DFT results

Formula; Symmetry; Theory; Remark; Result
orthorhombic C4H6MnO5; Pna21; r²SCAN+U+rVV10; -; "C44 27.3 GPa; C55 9.6 GPa; C66 16.1 GPa"
monoclinic C6H8Cl4N4Pd; P21/c; r²SCAN+rVV10; -; "C11 39.4 GPa; C12 18.3 GPa; C13 39.9 GPa; C22 30.4 GPa; C23 15.9 GPa; C33 54.8 GPa"
orthorhombic Y3SiO; Pnma; r²SCAN; -; "C44 54.7 GPa; C55 57.0 GPa; C66 73.0 GPa"
tetragonal Zr3Pd5 intermetallic; P4/mmm; r²SCAN; -; "C11 207 GPa; C12 153 GPa; C13 113 GPa; C33 262 GPa; C44 46.5 GPa; C66 86.8 GPa"
tetragonal Zr10CrSb4As; I422; r²SCAN; -; "C11 223 GPa; C12 87.5 GPa; C13 62.6 GPa; C33 188 GPa; C44 44.4 GPa; C66 80.7 GPa"
tetragonal hafnium palladium indium antimonide Hf2Pd2InSb; I-42d; r²SCAN; -; "C11 197 GPa; C12 99.2 GPa; C13 99.2 GPa; C33 193 GPa; C44 69.7 GPa; C66 69.3 GPa"
As4Se2S3; C2/c; r²SCAN+rVV10; elastically unstable; C46 -0.1 GPa
orthorhombic Mg3Pd3In2 intermetallic; Immm; r²SCAN; elastically unstable; "C11 119 GPa; C12 63.2 GPa; C13 53.2 GPa; C22 135 GPa; C23 39.4 GPa; C33 101 GPa"
antiperovskite Pr3AlC; -; r²SCAN; -; "C11 127 GPa; C12 33.2 GPa; C44 43.6 GPa"
BiCuSCl2; Cmcm; r²SCAN; -; "C44 24.1 GPa; C55 21.6 GPa; C66 23.0 GPa"
tetragonal Mn3RhIr12 intermetallic; P4/mmm; r²SCAN; -; "C11 479 GPa; C12 220 GPa; C13 210 GPa; C33 468 GPa; C44 221 GPa; C66 233 GPa"
LaRhIr; Imma; r²SCAN; -; "C44 71.7 GPa; C55 72.2 GPa; C66 40.2 GPa"
tetragonal silver mercury indium telluride AgHg2InTe4; I-42m; r²SCAN+rVV10; -; "C11 54.2 GPa; C12 38.6 GPa; C13 38.8 GPa; C33 53.7 GPa; C44 19.5 GPa; C66 19.4 GPa"
tetragonal strontium lanthanum chromium oxide SrLa2Cr2O7; I4/mmm; r²SCAN+U; -; "C11 318 GPa; C12 77.9 GPa; C13 105 GPa; C33 301 GPa; C44 87.5 GPa; C66 85.0 GPa"
tetragonal ordered Ga0.5Al0.5Sb; I-42d; r²SCAN+rVV10; -; "C11 88.3 GPa; C12 40.8 GPa; C13 41.4 GPa; C33 87.2 GPa; C44 42.8 GPa; C66 42.4 GPa"
SrCu2ZnGa; Imm2; r²SCAN; -; "C44 34.6 GPa; C55 30.8 GPa; C66 12.0 GPa"
monoclinic IrZn4 intermetallic; C2/c; r²SCAN; -; "C11 255 GPa; C12 97.2 GPa; C13 86.7 GPa; C22 219 GPa; C23 98.6 GPa; C33 210 GPa"
orthorhombic Y2NiCu3 intermetallic; Pmm2; r²SCAN; -; "C44 11.9 GPa; C55 24.1 GPa; C66 23.0 GPa"
tetragonal yttrium platinum indium silicide Y2Pt3InSi4; P-4m2; r²SCAN; -; "C11 200 GPa; C12 92.9 GPa; C13 129 GPa; C33 198 GPa; C44 55.7 GPa; C66 49.7 GPa"
triclinic manganese niobium fluoride MnNbF6; P-1; r²SCAN+U; -; "C44 27.1 GPa; C55 27.8 GPa; C66 19.6 GPa; C14 -11.6 GPa; C15 -0.3 GPa; C16 -1.3 GPa"
orthorhombic YMg3Ga2 intermetallic; Immm; r²SCAN; -; "C11 120 GPa; C12 31.0 GPa; C13 25.5 GPa; C22 86.4 GPa; C23 30.4 GPa; C33 111 GPa"
tetragonal Mg2Pd9Pt intermetallic; P4/mmm; r²SCAN; -; "C11 204 GPa; C12 149 GPa; C13 139 GPa; C33 203 GPa; C44 74.8 GPa; C66 79.1 GPa"
hexagonal CuGa intermetallic; P6/mmm; r²SCAN; -; "C11 188 GPa; C12 91.8 GPa; C13 54.7 GPa; C33 199 GPa; C44 41.2 GPa"
orthorhombic calcium bismuth telluride Ca3BiTe; Cmce; r²SCAN+rVV10; -; "C11 48.7 GPa; C12 19.1 GPa; C13 26.4 GPa; C22 82.1 GPa; C23 17.9 GPa; C33 73.7 GPa"